Simulation summary

According to HSE06 hybrid DFT, substitutional technetium on the hafnium site in monoclinic hafnium(IV) oxide (charge -1, spin 1, about C1 symmetry, nucleus: Hf with 7 O at 2.04 to 2.25 Å, 3.39 Å from the atom with the most spin) (remark: hardly checked against measurements for such a metal; the isotropic part lacks core polarization) has a ¹⁷⁷Hf HFC principal value Aii (lowest in magnitude) of 5.02 MHz, a principal component of A(¹⁷⁷Hf) with the second-largest magnitude of 5.21 MHz and a largest-magnitude principal value of the ¹⁷⁷Hf hyperfine tensor of 5.90 MHz. According to HSE06 hybrid DFT, substitutional gallium on the hafnium site paired with substitutional scandium on the hafnium site in ordered Hf0.5Zr0.5O2 (Pc, No. 7) (polar orthorhombic phase, Hf and Zr in alternate (001) planes, charge -1, spin 1/2, about C1 symmetry, nucleus: Hf with 7 O at 2.03 to 2.26 Å, 3.75 Å from the atom with the most spin) (remark: this charge is never the stable one; the isotropic part lacks core polarization) has a ¹⁷⁷Hf HFC principal value Aii (lowest in magnitude) of -3.15 MHz, a principal component of A(¹⁷⁷Hf) with the second-largest magnitude of -3.42 MHz and a largest-magnitude principal value of the ¹⁷⁷Hf hyperfine tensor of -3.48 MHz. According to HSE06 hybrid DFT, substitutional hafnium on the aluminum site paired with an aluminum-site vacancy in θ-aluminum(III) oxide (charge +1, spin 3/2, on the Al site with 4 O at a mean 1.77 Å and the Al site with 4 O at a mean 1.77 Å, about Cs symmetry, nucleus: Hf with 6 O at 1.98 to 2.16 Å, part of the defect, 3.41 Å from the atom with the most spin) (remark: the ground state is unsure; the isotropic part lacks core polarization) has a ¹⁷⁷Hf HFC principal value Aii (lowest in magnitude) of -4.08 MHz, a principal component of A(¹⁷⁷Hf) with the second-largest magnitude of -5.91 MHz and a largest-magnitude principal value of the ¹⁷⁷Hf hyperfine tensor of -6.38 MHz. At the HSE06 hybrid DFT level, substitutional hafnium on the silicon site paired with substitutional magnesium on the silicon site in quartz (silicon(IV) oxide) (P3221, No. 154) (charge -1, spin 1/2, about C1 symmetry, nucleus: Hf with 5 O at 1.92 to 2.39 Å, part of the defect, 2.01 Å from the atom with the most spin) (remark: HSE06, which gave the structure, may spread the hole too far; the isotropic part lacks core polarization) shows a ¹⁷⁷Hf HFC principal value Aii (lowest in magnitude) of -6.42 MHz, a principal component of A(¹⁷⁷Hf) with the second-largest magnitude of -23.1 MHz and a largest-magnitude principal value of the ¹⁷⁷Hf hyperfine tensor of -24.4 MHz. At the HSE06 hybrid DFT level, Hf on Ga's site in zinc-blende GaP (F-43m) (charge 0, spin 1/2, about D2 symmetry, nucleus: Hf with 4 P at 2.49 Å, part of the defect and with the most spin) (remark: hardly checked against measurements for such a metal; the orbital term is left out, and may be large; the isotropic part lacks core polarization) shows a ¹⁷⁷Hf HFC principal value Aii (lowest in magnitude) of 7.00 MHz, a principal component of A(¹⁷⁷Hf) with the second-largest magnitude of -13.1 MHz and a largest-magnitude principal value of the ¹⁷⁷Hf hyperfine tensor of -26.8 MHz. According to HSE06 hybrid DFT, P on Si's site next to a vacancy of O in HfSiO4 (I41/amd) (charge 0, spin 1/2, about Cs symmetry, nucleus: Hf with 7 O at 2.11 to 2.26 Å, with the most spin) (remark: hardly checked against measurements for such a metal; this charge is never the stable one; the orbital term is left out, and may be large; the isotropic part lacks core polarization) has a ¹⁷⁷Hf HFC principal value Aii (lowest in magnitude) of 70.7 MHz, a principal component of A(¹⁷⁷Hf) with the second-largest magnitude of 86.4 MHz and a largest-magnitude principal value of the ¹⁷⁷Hf hyperfine tensor of 111 MHz. According to HSE06 hybrid DFT, substitutional hafnium on the aluminum site paired with substitutional oxygen on the nitrogen site in wurtzite aluminium nitride (charge -1, spin 1/2, about Cs symmetry, nucleus: Hf with 1 O at 2.08 Å and 4 N at 2.09 to 2.84 Å, part of the defect and with the most spin) (remark: hardly checked against measurements for such a metal; the orbital term is left out, and may be large; the isotropic part lacks core polarization) has a ¹⁷⁷Hf HFC principal value Aii (lowest in magnitude) of -12.6 MHz, a principal component of A(¹⁷⁷Hf) with the second-largest magnitude of 14.6 MHz and a largest-magnitude principal value of the ¹⁷⁷Hf hyperfine tensor of 31.1 MHz.